An O atom (bonded to 2 In and 1 Zn; 3.04 Å from the defect) (the higher in coupling of 2 such) at an O vacancy holding one H (charge +1; as H on metal; the missing O was bonded to 3 In and 1 Zn; nearest metals In at 1.8 Å, In at 2.5 Å, In at 2.8 Å, In at 2.9 Å and Zn at 3.0 Å) in InGaZnO₄ in a low-density amorphous state at 5.53 g/cm³ was studied in r2SCAN (remark: such values missed their lab check; a learned potential made the glass), where its ¹⁷O QCC (C_Q) equals 5.85 MHz and its electric-field-gradient (EFG) asymmetry η equals 0.40.